{"compound": "PbCdSnS3", "space_group": "P3m1", "method": "GGA-PBEsol", "minimum optical phonon frequency ω_min at the Γ point (imaginary modes negative) [cm⁻¹]": 55.10}
{"compound": "Al₆As₃GaP₄", "space_group": "R3m", "system": "neutral hydrogen interstitial defect (Hᵢ), relative to the pure elements, supercell of 42 atoms", "method": "LDA", "remark": "doubtful: it includes the strain energy of another functional's geometry", "defect formation enthalpy ΔHf [eV]": 1.41}
{"compound": "GeO₃Sn", "space_group": "R3̄", "system": "atomically thin sheet, 2 ML", "method": "r2SCAN+rVV10", "average electron effective mass [m₀]": 0.71}
{"compound": "Co₂Fe₅", "space_group": "R3̄m", "system": "(101̄1) facet, 10.1 Å thick film", "method": "vdW-DF2", "DOS near EF (about ±0.2 eV) [states/eV per atom]": 0.918, "spin polarization near the Fermi level [%]": -20.66, "largest local spin magnetic moment μ_spin [Bohr magnetons]": 2.779}
{"compound": "Mg₂O₈Sn₃", "space_group": "C2/m", "method": "WC", "heat of formation [eV per atom]": -2.04}
{"compound": "ZrCuGe", "space_group": "P4/nmm", "system": "Pt substituting for Cu, 1 in 8", "method": "r²SCAN", "unit-cell parameter a [Å]": 3.838, "c [Å]": 6.708, "⟨dNN⟩ (dopant site, 12-fold coordination) [Å]": 2.755, "per-atom volume change ΔV/V0 [%]": 1.201}
{"compound": "Ni₅Pt₃", "space_group": "Cmmm", "method": "EAM (force field)", "polycrystalline shear modulus in the Voigt-Reuss-Hill approximation [GPa]": 58.81, "Hill-averaged Young's modulus [GPa]": 161.2, "Poisson's ratio νH in the Hill approximation": 0.370, "longitudinal wave velocity of the polycrystalline aggregate [km/s]": 4.331, "shear sound speed (polycrystalline) [km/s]": 1.967, "θD^el [K]": 288.4}
{"compound": "Co₃Ir₂", "space_group": "I4/mmm", "system": "iron replacing iridium (Fe_Ir), sublattice concentration 1/10", "method": "GGA-PBEsol", "energy of substitution [eV]": -0.20}